Within r2SCAN+rVV10, the band of the bend of OH bonded to Si (mixed with the Si-O stretch of OH bonded to Si; motion of the slab's own bonds; 2 modes per cell) at the reacting site before the step O-HfI3* + H2O → O-HfI2(OH)* + HI (earlier: HfI4 binds at O-H and loses I as HI) on (101) surface of α-cristobalite SiO2 with 4.9 Q³ silanols/nm² (1.6 nm² cell) is found to have a relative contribution of the named vibration to the band of 61 %.